| compound | space group | system | method | remark | ionization potential [eV] | measured |
|---|---|---|---|---|---|---|
| InO3Sc (001) surface | #12 | film thickness 13.1 Å | PBEsol | - | 6.5 | - |
| AlBN2 (11-20) surface | #156 | film thickness 5.7 Å | HSE06 | - | 5.8 | - |
| InO2S2Ta (100) surface | #65 | film thickness 13.5 Å | PBE | - | 7.1 | - |
| zinc-blende GeSi (110) surface | #216 | d_slab = 3.9 Å, hydrogen termination | WC | - | 4.7 | - |
| Al2InNP2 (11-20) surface | #156 | film thickness 5.6 Å | PBEsol+D3(BJ) | - | 5.2 | - |
| BrKO3 (11-20) surface | #160 | film thickness 11.8 Å | PBEsol | - | 6.5 | - |
| In2AlSb2As | Imm2 | (010) surface, 13.3 Å film | r²SCAN | - | 4.8 | - |
| Mg2SnSiN4 | I-4 | (100) surface, 9.4 Å film | HSE06 | - | 5.7 | - |
| Cd2IP3 (001) surface | #15 | film thickness 7.4 Å | PBE+D3(BJ) | - | 4.8 | - |
| chalcopyrite AgInSe2 (110) surface | #122 | film thickness 10.9 Å | PBE | - | 5.6 | - |
| PbSnTe2 (11-20) surface | #166 | film thickness 8.9 Å | HSE06@PBE | - | 4.6 | - |
| Al2NP (11-20) surface | #156 | film thickness 3.5 Å | LAK | - | 6.0 | - |
| Rb2PdC2 | P-3m1 | (11-20) surface, 5.5 Å film | PBE | - | 1.5 | - |
| Bi2STe2 | #166 | free-standing 2D crystal, 1L | PBE+D3(BJ) | - | 5.4 | - |
| InP | - | (110)-cut slab, ~8 Å thick, outermost In replaced by Y | AM05 | - | 4.3 | - |
| In6SSe3Te2 | #8 | free-standing 2D crystal, N = 2 layers | HSE06@PBE | doubtful | 5.6 | - |
| CdTe2Zn (11-20) surface | #156 | film thickness 6.6 Å | PBE | - | 5.4 | - |
| In2S3 (0001) surface | #167 | film thickness 11.7 Å | PBE0@PBE | - | 7.8 | - |
| Ga5InTe6 | #8 | free-standing 2D crystal, N = 2 layers | PBE0@PBE | - | 5.6 | - |
| BiSbSe2Te | R3m | sheet, 2 layers | PBE+D3(BJ) | - | 5.3 | - |
| rutile MgF2 | P42/mnm | (001) surface, 4.6 Å film | revTPSS | - | 7.6 | - |
| cotunnite-type S2Th (001) surface | - | film thickness 12.8 Å | rSCAN | - | 5.4 | - |
| GaInS3 (010) surface | #8 | film thickness 5.8 Å | HSE06@PBE | - | 7.0 | - |
| As2Ga3P (010) surface | #44 | film thickness 6.0 Å | HSE06@PBE | - | 5.6 | - |
| GeSi2 (11-20) surface | #156 | d_slab = 5.9 Å, hydrogen termination | rSCAN | - | 5.0 | - |
| InN3Sc2 (10-10) surface | #164 | film thickness 11.1 Å | r²SCAN | - | 3.7 | - |
| wurtzite CSi (10-10) surface | - | d_slab = 8.0 Å, hydrogen termination | HSE06@PBE | - | 5.6 | - |
| HfZrSe4 | C2/m | sheet, 2 layers | r²SCAN+D3(BJ) | - | 5.9 | - |
| rutile SnO2 | P42/mnm | (100) surface, 7.2 Å film | HSE06@PBE | - | 9.2 | SnO2 (P42/mnm): ionisation energy 8.6 eV |
| BrClN2Zr2 | #160 | free-standing 2D crystal, N = 3 layers | HSE06 | doubtful | 7.2 | - |
| BiCuSeO | P4/nmm | (100) surface, 7.9 Å film | PBE | - | 4.3 | - |
| Si2N2O | Cmc21 | (110) surface, 9.4 Å film | HSE06@PBE | - | 7.7 | - |